DFT results

harmonic transition-state theory on r²SCAN+rVV10//rev-vdW-DF2 predicts that the step in which adsorbed C2H5 and adsorbed O react to give adsorbed C2H4 and adsorbed OH on Mo(321) (remark: the same calculation in rev-vdW-DF2 missed its lab check on barriers) has a log10 of the forward rate constant in s⁻¹ at 200 °C, per site at unit coverages of -2.0, a log10 of the forward rate constant in s⁻¹ at 300 °C, per site at unit coverages of 0.6, a log10 of the forward rate constant in s⁻¹ at 400 °C, per site at unit coverages of 2.4 and a log10 of the reverse reaction rate per site in s⁻¹ at unit coverages and 300 °C of 3.8.

harmonic transition-state theory on rev-vdW-DF2 gives the reaction Me-amd* + CH3OH* → HMe-amd* + CH3O* on Ru(10-15) (HMe-amd: N,N'-dimethylacetamidine, Me-amd: N,N'-dimethylacetamidinate) (remark: this method missed its lab check on barriers; no saddle, as the path falls straight to the products) a log10 of the forward rate constant in s⁻¹ at 200 °C, per site at unit coverages of 8.8, a log10 of the forward rate constant in s⁻¹ at 300 °C, per site at unit coverages of 9.3, a log10 of the forward rate constant in s⁻¹ at 400 °C, per site at unit coverages of 9.7 and a log10 of the reverse reaction rate per site in s⁻¹ at unit coverages and 300 °C of 7.4.

harmonic transition-state theory on RPBE//rev-vdW-DF2 gives the surface reaction CHCHCHC_ads → CHCHC_ads + CH_ads over Rh(111) a log10 of the forward rate coefficient in s⁻¹ at 200 °C of 3.4, a log10 of the forward rate coefficient in s⁻¹ at 300 °C of 5.1, a log10 of the forward rate coefficient in s⁻¹ at 400 °C of 6.3 and a log10 of the reverse reaction rate per site in s⁻¹ at unit coverages and 300 °C of 4.5.

harmonic transition-state theory on rev-vdW-DF2 gives dissociation of adsorbed Ir(CO) into Ir* and CO* on Ir(111) (remark: this method missed its lab check on barriers) a log10 of the forward rate coefficient in s⁻¹ at 200 °C of 7.4, a log10 of the forward rate coefficient in s⁻¹ at 300 °C of 8.2, a log10 of the forward rate coefficient in s⁻¹ at 400 °C of 8.8 and a log10 of the reverse reaction rate per site in s⁻¹ at unit coverages and 300 °C of 9.5.